FrCdAuS2 (space group Cmme) was studied in r2SCAN+rVV10 shifted to the HSE06 gap, where its long-wavelength index of refraction equals 2.28, its high-frequency dielectric constant ε_∞ equals 5.21, its refractive index n (λ = 589 nm) equals 2.40, its birefringence in the long-wavelength limit equals 0.078, its refractive-index anisotropy at 589 nm equals 0.088 and its Abbe number V_d equals 15.